r2SCAN meta-GGA predicts that the (001) surface of Ni-In-Bi compound Ni3In2Bi2 in C2/m, monoclinic (10.2 Å slab) has a surface energy of 0.8 J/m2.
r2SCAN meta-GGA gives the (11-20) surface of Ga5PAs4 in R3m, rhombohedral (6.0 Å slab) an IP of 5.3 eV.
DFT-LDA gives the (110) surface of potassium sodium chloride K2NaCl3 in I4/mmm, tetragonal (9.3 Å slab) (remark: doubtful: it includes the strain energy of another functional's geometry) a surface energy of 0.2 J/m2.
DFT-LDA predicts that Pd2SiGe in Pmc21 (remark: doubtful: it includes the strain energy of another functional's geometry) has a formation energy from the elements of -0.6 eV per atom.
DFT (PBEsol) predicts that the Au-Ag-Sn compound Au2AgSn in P-6m2, hexagonal has a formation energy from the elements of 0.0 eV per atom.
DFT (PBEsol) gives the tantalum niobium phosphide Ta2NbP3 in Amm2, orthorhombic an a-axis lattice constant of 3.318 angstrom, a b lattice parameter of 3.285 angstrom, a c of 17.08 angstrom, a density ρ of 9.774 g cm⁻³, a mean nearest-neighbor separation of 2.519 angstrom and a minimum distance between any two atoms of 2.519 angstrom.
MACE-MPA-0 (machine-learned potential) predicts that Sn substituting for Ga in Be-Ta-Ga compound BeTa3Ga in C2/m, monoclinic (1 out of 6) has an energy of substitution of 1.3 eV.
DFT (PBEsol) predicts that a neutral Ge vacancy (4-fold site) in Ge2SiN4 in Imma, orthorhombic (calculated in a cell of 28 atoms) has a mean radial displacement of the defect's first coordination shell (positive outward) of 0.253 angstrom and a maximum displacement of a host atom from its unrelaxed position of 0.415 angstrom.
DFT (PBEsol) gives CdHg3SeSTe2 in Cm a computed bandgap of 0.0 eV.
optB88-vdW predicts that a sheet of HfPtS4 in P2/m (2 layers) (remark: doubtful: the cells may differ in a second way, such as a distortion that only some of them made, so their differences needn't come from the stated change) has a conduction-band effective mass of 0.42 m₀.
HSEsol predicts that the (001) surface of SiGe in Pmma, orthorhombic (5.5 Å layer with hydrogen surface passivation) has a computed bandgap of 2.7 eV. As measured, Si0.5Ge0.5 (alloy, amorphous) has an optical gap of 1.45 eV (film, hydrogenated a-Si,Ge:H, about 50 at.% Ge, glow discharge, Tauc plot).
DFT (PBE) predicts that the (001) surface of manganese ditelluride in Pa-3, cubic (9.6 Å slab) has a workfunction of 4.7 eV.
r2SCAN+rVV10 predicts that the (110) surface of molybdenum ruthenium silicide MoRuSi in F-43m, cubic (10.2 Å slab) (remark: doubtful: it includes the strain energy of another functional's geometry) has a surface energy of 2.9 J/m2.
DFT (PBEsol) predicts that Mg substituting for Si (site 5 of 9) in GeSi3 in P3m1 (1 in 27) (remark: doubtful: the moment doesn't fit the electron count, so bands are partly filled on this k-mesh) has a total spin magnetic moment of the cell of 0.712 μB and a maximum atom-resolved spin moment of 0.045 μB.
DFT-LDA predicts that the (0001) surface of Sn in P63/mmc (7.7 Å film, hydrogen-capped) has a computed bandgap of 0.4 eV. Experiment gives bulk Sn (α (gray tin)) a band gap of 0.0 eV.
DFT (PBEsol) gives mercury(II) telluride in F-43m, cubic (remark: doubtful) an a-axis lattice constant of 6.512 angstrom. Experimentally, it has a = 6.4 Å (zincblende (B3)).